Relaxed structures from a DFT study of the reaction Ni(iPr-amd)2* → Ni(CH3CH(CH2)NC(CH3)NCH(CH3)CH3)(iPr-amd)* + H* on Al/Ni-terminated NiAl(110) precovered with 3.0 C2H5 per nm²

They can include metastable forms and reference structures, such as a clean host or a free molecule. Learned potentials proposed many of the starting structures, and made any amorphous part.

A slab (Al56C10H25Ni56), relaxed in rev-vdW-DF2 with the first 56 atoms held:
147
Lattice="14.112 0 0 -4.704 11.6418 0 0 0 27.5" pbc="T T F"
Ni 0 0 6
Ni 7.056 0 6
Al 4.704 0.832 6
Al 11.76 0.832 6
Ni 2.352 1.663 6
Ni 9.408 1.663 6
Al 0 2.495 6
Al 7.056 2.495 6
Ni 4.704 3.326 6
Ni 11.76 3.326 6
Al 2.352 4.158 6
Al 9.408 4.158 6
Ni 0 4.989 6
Ni 7.056 4.989 6
Al -2.352 5.821 6
Al 4.704 5.821 6
Ni 2.352 6.652 6
Ni 9.408 6.652 6
Al 0 7.484 6
Al 7.056 7.484 6
Ni -2.352 8.316 6
Ni 4.704 8.316 6
Al 2.352 9.147 6
Al 9.408 9.147 6
Ni 0 9.979 6
Ni 7.056 9.979 6
Al -2.352 10.81 6
Al 4.704 10.81 6
Ni 3.528 0 8.037
Ni 10.584 0 8.037
Al 1.176 0.832 8.037
Al 8.232 0.832 8.037
Ni 5.88 1.663 8.037
Ni 12.936 1.663 8.037
Al 3.528 2.495 8.037
Al 10.584 2.495 8.037
Ni 1.176 3.326 8.037
Ni 8.232 3.326 8.037
Al -1.176 4.158 8.037
Al 5.88 4.158 8.037
Ni 3.528 4.989 8.037
Ni 10.584 4.989 8.037
Al 1.176 5.821 8.037
Al 8.232 5.821 8.037
Ni -1.176 6.652 8.037
Ni 5.88 6.652 8.037
Al 3.528 7.484 8.037
Al 10.584 7.484 8.037
Ni 1.176 8.316 8.037
Ni 8.232 8.316 8.037
Al -1.176 9.147 8.037
Al 5.88 9.147 8.037
Ni -3.528 9.979 8.037
Ni 3.528 9.979 8.037
Al 1.176 10.81 8.037
Al 8.232 10.81 8.037
Ni 7.05 0.035 10.02
Al 11.743 0.838 10.045
Ni 9.396 1.67 10.048
Ni 4.721 3.341 9.999
Ni 11.72 3.326 10.012
Ni 7.053 5 10.018
Al 4.719 5.84 10.021
Ni 9.364 6.663 10.027
Al 2.363 9.187 10.024
Ni 7.047 9.97 10.034
Al 4.702 10.829 10.038
Ni -0.002 0.019 10.065
Al 4.692 0.845 10.075
Ni 2.321 1.685 10.093
Al -0.019 2.532 10.079
Al 7.054 2.513 10.065
Al 2.334 4.184 10.075
Al 9.391 4.158 10.055
Ni 0.001 5.03 10.115
Al 11.738 5.835 10.058
Ni 2.378 6.679 10.141
Al -0.021 7.497 10.09
Al 7.058 7.51 10.082
Ni 4.672 8.31 10.1
Ni -2.369 8.355 10.115
Al 9.369 9.15 10.101
Ni -0.03 9.991 10.094
Al -2.366 10.84 10.078
Ni 3.644 5.047 11.91
Ni 5.854 6.657 11.943
Ni 1.303 8.371 11.902
Ni 3.529 10.046 11.948
Ni 3.548 0.03 12.037
Ni 10.544 0.036 11.981
Ni 5.902 1.704 11.992
Ni 12.871 1.671 11.973
Ni 1.145 3.341 12.047
Ni 8.223 3.336 12
Ni 10.513 5.003 11.982
Ni -1.27 6.626 12.02
Ni -3.586 9.997 11.998
Al 3.583 2.549 12.079
Al -1.277 4.148 12.105
Al 8.195 5.803 12.143
Al 10.483 7.489 12.084
Al 5.839 9.209 12.123
Al 8.161 10.844 12.116
Al 1.119 0.894 12.177
Al 8.218 0.857 12.208
Al 10.556 2.517 12.214
Al 5.898 4.172 12.209
Al 1.172 5.842 12.231
Ni 8.117 8.311 12.248
Al -1.149 9.125 12.212
Al 1.193 10.86 12.158
Al 3.55 7.545 12.576
H 1.392 3.571 13.848
H -0.957 6.94 13.831
C -2.809 11.466 13.803
H -3.171 10.41 13.915
H -1.697 11.372 13.937
C 1.402 4.707 13.972
C -0.984 8.069 13.985
H 2.443 4.872 14.299
C 7.967 8.057 14.273
H 0.042 8.266 14.343
H 7.024 7.535 14.495
H 8.771 7.363 14.572
C 3.708 7.571 14.619
H -0.62 4.848 14.836
H 4.78 7.416 14.84
H -3.037 8.167 14.776
H 9.002 9.876 14.93
H 7.234 10.032 14.894
C 1.368 0.622 15.02
H 0.276 0.765 14.978
H 3.195 6.669 14.992
H 3.695 9.734 14.963
H 1.828 1.622 15.059
C 0.432 5.006 15.124
C -1.995 8.31 15.113
H 2.111 8.975 15.147
C 8.06 9.334 15.105
C 3.189 8.824 15.325
H 0.525 6.051 15.459
H -1.917 9.336 15.505
H 1.609 0.103 15.963
H 0.635 4.358 15.993
H -1.828 7.619 15.956
H 8.018 9.092 16.184
H 3.341 8.77 16.417
